DFT (r2SCAN) gives LaCu3SbS2 (Ama2, #40) a volumetric mass density of 6.04 g cm⁻³, a decomposition energy (negative if stable) of 235 meV atom⁻¹, an E_coh of 4.17 eV/atom and a density of states at the Fermi level of 0.13 per eV per atom. r2SCAN+rVV10 gives NaLiZnCl4 (Pna21, #33) a volumetric mass density of 2.30 g cm⁻³, a decomposition energy (negative if stable) of 44 meV atom⁻¹ and an E_coh of 3.18 eV/atom. rev-vdW-DF2 predicts that Rb2O (P-3m1) has a volumetric mass density of 3.45 g cm⁻³. As measured, Rb2O (cubic, Fm-3m) has a density of 4 g/cm³ (298 K). r2SCAN+rVV10 gives lithium orthoniobate (Fmm2, #42) a volumetric mass density of 4.16 g cm⁻³, a decomposition energy (negative if stable) of 59 meV atom⁻¹ and an E_coh of 5.48 eV/atom. r2SCAN+rVV10 gives TlSbS2 (C2/c) a volumetric mass density of 5.97 g cm⁻³ and an E_coh of 3.22 eV/atom. When TlSbS2 (weissbergite, P-1) is measured, the density is 6.1 g/cm³ (X-ray). DFT (r2SCAN) gives Na2LiCu3N2 (C2/m) a volumetric mass density of 3.86 g cm⁻³, a decomposition energy (negative if stable) of -7 meV atom⁻¹ and an E_coh of 3.26 eV/atom. r2SCAN+rVV10 gives Rb2NaBiCl6 (R-3) a volumetric mass density of 3.42 g cm⁻³, a decomposition energy (negative if stable) of 17 meV atom⁻¹ and an E_coh of 3.19 eV/atom. DFT (r2SCAN) gives RbCu4TeS2 (P4/mmm, #123) a volumetric mass density of 5.65 g cm⁻³, an E_coh of 3.55 eV/atom and a density of states at the Fermi level of 0.17 per eV per atom. r2SCAN+rVV10 predicts that CuInSi2As4 (I-4, #82) has a volumetric mass density of 5.04 g cm⁻³, a decomposition energy (negative if stable) of -6 meV atom⁻¹ and an E_coh of 3.76 eV/atom. DFT (r2SCAN) predicts that LiN2 (P63/mmc, #194) has a volumetric mass density of 2.06 g cm⁻³, an E_coh of 4.00 eV/atom and a density of states at the Fermi level of 0.353 per eV per atom. DFT (r2SCAN) predicts that NiPS (P213, #198) has a volumetric mass density of 4.76 g cm⁻³, a decomposition energy (negative if stable) of 32 meV atom⁻¹, an E_coh of 4.09 eV/atom and a density of states at the Fermi level of 0.53 per eV per atom. r2SCAN+rVV10 gives BaSn2Ge4 (Cmcm, #63) a volumetric mass density of 6.24 g cm⁻³, a decomposition energy (negative if stable) of 75 meV atom⁻¹, an E_coh of 3.86 eV/atom and a density of states at the Fermi level of 0.29 per eV per atom.